First-principles data

YPd2Zn [P63/mmc] | r2SCAN | density of states within about 0.2 eV of the Fermi level 0.436 states/eV per atom | energy relative to the Pmma structure -127.2 meV/atom